First-principles data

| compound | symmetry | system | functional | result |
|---|---|---|---|---|
| AlBIn₂N₃P | Amm2 | - | PET-OMat-S (machine-learned potential) | formation energy per atom -0.27 eV atom⁻¹ |
| Bi₂Ni | C2/m | uniaxial strain ε = +1.6% along [001] | DFT (r2SCAN) | min. optical phonon freq. at Γ (imag. as negative) 47.70 cm⁻¹ |